Calculated properties

Q: What does r2SCAN give for the fluorine-on-oxygen substitutional defect in InGaZnO4 (amorphous, 3 K/ps cooling) (net charge +1, twofold-coordinated fluoride, Zn–F = 2.03 Å, In–F = 2.12 Å) (remark: a learned potential made the glass)?
A: The highest harmonic LVM wavenumber of the defect in a rigid host is 408 cm-1 and the net atomic charge of that F from Bader analysis is -0.80 e.

Q: What does r2SCAN+rVV10 give for a full inhibitor layer of benzotriazole (bound by benzotriazole + OH* → C6H4N3* + H2O) on amorphous SiO2 with 4.1 OH/nm² (surface cell area 1.45 nm², 2.1 molecules nm⁻²) (remark: one patch of a glass that a learned potential made; the full layer is unfavourable at 200 °C and 100 Pa; the slab has a lower form)?
A: The highest occupied level of the slab relative to vacuum is -5.72 eV and the E_CBM − E_vac of the slab is -2.69 eV.